Simulation summary

AlAgZr (No. 62) by DFT (r2SCAN) → 450 nm reflectance 48 %, 550 nm reflectance 50 %, 633 nm reflectance 54 %, 650 nm reflectance 54 %
C2H8Co2O8P2 (P21/c) by r2SCAN+rVV10 → electric field gradient Vzz at P -3.17 ×10²¹ V/m², P quadrupolar asymmetry parameter ηQ 0.69
Sc2CuAu (Fm-3m) by DFT (r2SCAN) → average Bader charge of Sc 1.59 e, average Bader charge of Cu -1.11 e, average Bader charge of Au -2.08 e
ilmenite potassium metaantimonate by DFT (r2SCAN) → first-order pressure coefficient of the electronic gap 71.1 meV/GPa, calculated ∂Eg/∂(ln V) -5.00 eV, calculated dE_g^dir/d ln V -5.29 eV, hydrostatic bulk modulus 70.3 GPa
AlMg2CuSe4 (No. 121) by DFT (r2SCAN) → average Bader charge of Cu 0.43 e, average Bader charge of Mg 1.65 e, average Bader charge of Al 2.22 e, average Bader charge of Se -1.49 e
Rh2Tl5Cl12 (No. 12) by r2SCAN+rVV10 → ΔEf -1.0 eV atom⁻¹
Ni5CuGa2 (Pbam) by DFT (r2SCAN) → cell volume per atom 11 Å^3/atom
Tl2Na (No. 139) by DFT (r2SCAN) → 450 nm reflectance 77 %, 550 nm reflectance 68 %, 633 nm reflectance 66 %, 650 nm reflectance 63 %